Simulation summary

Al3B2As5 in Imm2 (-1.5% equibiaxial strain in (100)) was studied in HSE, where its softest optical mode frequency at q = 0 (negative if unstable) equals 79.71 cm^-1.

Within GW (G0W0 from HSE06), GaAlS2Se in Cm (-2.4% uniaxial strain parallel to [010]) is found to have a computed band gap Eg of 3.53 eV.

NdPdGa6 in P4/mmm was studied in GGA-PBEsol, where its density equals 7.576 g/cm³, its mean NN distance equals 2.595 Å, its cell length a equals 4.313 Å, its length of lattice vector c equals 7.882 Å and its ⟨d⟩ from the Nd site to its 16 NNs equals 3.317 Å.

Within PET-OMat-S (machine-learned potential), NbCr2Si in Ama2 is found to have a formation energy per atom of -0.22 eV atom⁻¹.

Within r²SCAN+D3(BJ), Y6MoO12 in R-3 (-1.5% uniaxial strain parallel to [11-20]) is found to have a computed band gap Eg of 2.62 eV.

Within GGA-PBEsol, HgZn4STe4 in I-4 (remark: doubtful) is found to have an average ε∞ of 9.715 and an isotropically averaged refractive index n(λ → ∞) of 3.117.

Within vdW-DF3-opt2, Sr6ZrO8 in Fm-3m (+1.5% uniaxial strain parallel to [111]) is found to have an average volume per atom of 17.4 Å^3/atom.

BaZnOS in Cmcm was studied in DSH, where its computed Eg^dir equals 4.416 eV.

Within r²SCAN+D3(BJ)-ATM, CsAt in Pm-3m is found to have an average ε∞ of 3.455, an isotropically averaged refractive index n(λ → ∞) of 1.859 and a birefringence n∥ − n⊥ relative to the optic axis of 0.000.

Within r²SCAN+rVV10, GeSc2Se4 in R3m is found to have a density of 4.630 g/cm³, a mean NN distance of 2.623 Å, a cell length a of 3.810 Å, a length of lattice vector c of 40.94 Å and an average distance from the Se site to the atoms in its nearest-neighbour shell of 2.686 Å.

Within LDA, CuHgTlTe3 in Cm (remark: doubtful: it includes the strain energy of another functional's geometry) is found to have a formation energy per atom of -0.09 eV atom⁻¹.

Within BEEF-vdW, HfZr2Pt3Ga3 in Amm2 is found to have a computed band gap Eg of 0.00 eV.

Ca3Zn2Ga in P4/mmm (+1% equibiaxial strain in (100)) was studied in PET-OMAD-S (machine-learned potential) (remark: without LO-TO splitting), where its maximum zone-center phonon frequency (no LO-TO splitting) equals 175 cm^-1.

ScAg2Zn3 in P6/mmm was studied in GGA-PBEsol, where its B0 equals 104 GPa.

AgAlSn in F-43m was studied in LDA, where its softest optical mode frequency at q = 0 (negative if unstable) equals 152.0 cm^-1.

Within HSE, HfSn2 in Cmcm (-2.25% equibiaxial strain in (001)) is found to have a softest optical mode frequency at q = 0 (negative if unstable) of 61.89 cm^-1.